DFT results

compound	space group	functional	electronic density of states near the Fermi level (within about 0.2 eV) [states/eV per atom]
Sc₃HfAl₂C₂ (scandium hafnium aluminum carbide)	P3m1, #156	r2SCAN meta-GGA	0.492